- diffusion of the Co self-interstitial along the coincidence interface of Si-terminated CoSi2(111) with Ru(0001), domain matching at 7:13 surface unit cells, 5.2° twist, Ru carrying strains of 2% and 2%: DFT (PBEsol) (remark: the same calculation in r2SCAN missed its lab check; an idealized interface) defect formation energy at the boundary minus that of the same defect in bulk CoSi2 -0.40 eV
- substitutional B on the Ti site 1.0 Å below the Si-terminated C49-TiSi2(021) surface, axes a < c < b, B relaxes off the site: r²SCAN+rVV10 on rescaled rev-vdW-DF2 geometries (remark: the same calculation in rev-vdW-DF2 missed its lab check on pure metals; the real surface would probably be partly covered by its own adatoms; a host atom moved far off its site; metastable, as a structure with a displaced host atom lies lower) substitution energy E_sub with BH3 gas minus 3/2 H2 as the B reservoir and solid Ti as the Ti reservoir 2.34 eV